Simulation summary

Compound, Space group, Case, Method, Result
Zr6NS, R32, -, r2SCAN meta-GGA, number of electrons in occupied 4d states per Zr atom 2.9; occupied Zr 4d band center relative to the Fermi level -1.61 eV; number of electrons in occupied 2p states per N atom 4.1; occupied N 2p band center relative to the Fermi level -4.77 eV; number of electrons in occupied 3p states per S atom 4.3; occupied S 3p band center relative to the Fermi level -5.90 eV
Y3Pt4Ge4, Immm, -, r2SCAN meta-GGA, mean net atomic charge of Y from Bader analysis 1.75 e; mean net atomic charge of Pt from Bader analysis -1.04 e; mean net atomic charge of Ge from Bader analysis -0.27 e
Ti2TaP2, P4/mbm, -, r2SCAN meta-GGA, formation energy from the elements -1.08 eV per atom
ZrSnBr6, C2/m, -, r²SCAN+rVV10, density-of-states mass md* for holes 1.8 m_e; NV (300 K) 6e+19 per cm³; energy separation between the two highest valence bands 0.98 eV
Ba2Zn2GeSi, P-6m2, -, HSE06 hybrid DFT, computed bandgap energy 0.00 eV
Am2Zr7O16, R-3, -, r2SCAN meta-GGA, saturation magnetisation μ_0M_s 0.51 T
Sr2GaRuO6, C2/m, Mössbauer hyperfine parameters of 99Ru, r2SCAN meta-GGA, Ru IS vs. Ru metal 0.02 mm/s; nuclear quadrupole coupling constant of ruthenium 0.02 mm/s; Vzz(Ru) 0.27 ×10²¹ V/m²; EFG asymmetry parameter η at the Ru site 0.56
BaAu2SnSe4, I222, -, r²SCAN+rVV10, electron effective mass along a 0.35 m_e; electron effective mass me* along the c direction 0.51 m_e; electron effective mass along [010] 0.53 m_e